First-principles data

Within r²SCAN, the In2SeS (11-20) surface in R3m is found to have a surface energy per unit area of 0.65 J/m^2.

Within r²SCAN, the (201) surface of FeGa in P4/mmm is found to have a WF of 4.24 eV.

aluminum diboride (AlB2) in P6/mmm (spin-orbit: if heavy) was studied in r²SCAN, where its Allen-Dynes logarithmic average frequency ωln (r2SCAN, any SOC correction included) equals 47.4 meV, its intrinsic London penetration depth from r²SCAN, with any correction for spin-orbit coupling equals 26 nm, its coherence length ξ of the defect-free superconductor from r2SCAN, with any correction for spin-orbit interaction equals 535 nm, its relative spread of the superconducting gap over the Fermi surface (r2SCAN, with any SOC correction) equals 98 % and its λ × mean-squared phonon energy from r2SCAN (SOC correction included, if any) equals 1621 meV².

Re2MoTi in I4/mmm was studied in r²SCAN, where its magnetic moment equals 0.00 Bohr magnetons per atom.

Within r²SCAN, AuSr2Si3 in Pmma is found to have a magnetic moment of 0.00 Bohr magnetons per atom.

The (12-1) surface of Cd3Zn5Br16 in C2 was studied in r2SCAN+rVV10, where its surface energy per unit area equals 0.25 J/m^2.

BaCsSb in P63/mmc was studied in r²SCAN, where its volume equals 42.5 Å³/atom.

Ir2Si3 in P63/mmc was studied in r²SCAN, where its rms electron velocity at the Fermi level equals 8.25 10⁵ m/s.

Within r²SCAN, NiPb4S4 in P-43m is found to have a magnetic moment of 0.00 Bohr magnetons per atom.

the TaAlMg2N4 (230) surface in Pc was studied in r²SCAN (remark: may be polar), where its surface energy per unit area equals 1.73 J/m^2.

ZnNi3O2(SeO3)2 in R-3m (temperature: 300) was studied in Boltzmann equation in r2SCAN+U (remark: without scattering by spins), where its r2SCAN+U BTE lattice thermal conductivity κ_lat at 300 K, averaged over x, y and z equals 7.41 W/m·K, its r2SCAN+U phonon thermal conductivity at 300 K in the direction of poorest heat conduction equals 5.69 W/m·K and its maximum-to-minimum directional phonon thermal conductivity ratio at 300 K from r²SCAN+U equals 1.5.

Mg2CaH6 in P-31m (temperature: 300) was studied in r²SCAN, where its lattice thermal conductivity along the most conductive direction at 300 K (BTE, r2SCAN) equals 8.72 W/m·K, its directionally averaged lattice thermal conductivity κl at 300 K for a monoisotopic composition (Peierls–Boltzmann equation, r2SCAN) equals 8.92 W/m·K, its τ_4ph⁻¹/τ_tot⁻¹ for heat-carrying modes (r2SCAN-BTE, T = 300 K) equals 4.1 %, its κ-weighted median phonon MFP (r2SCAN, BTE, 300 K) equals 18.6 nm, its phononic thermal conductivity κph parallel to the crystallographic a axis at 300 K from the BTE at the r2SCAN level equals 8.72 W/m·K and its component of the lattice thermal conductivity tensor along b at 300 K (DFT-r2SCAN, BTE) equals 8.72 W/m·K.

Within r²SCAN, the (110) surface of Ti3SnO7 in P21/m is found to have a surface energy per unit area of 0.57 J/m^2.

Zn2ThAcSiAsO2 in P4mm was studied in HSE06, where its formation enthalpy equals -1.87 eV atom⁻¹.

silicon disulfide (SiS2) in P42/nmc was studied in r2SCAN+rVV10, where its magnetic moment equals 0.00 Bohr magnetons per atom.

Within r2SCAN+rVV10, CsRuC3N3 in Fm-3m is found to have a formation enthalpy of -0.26 eV atom⁻¹.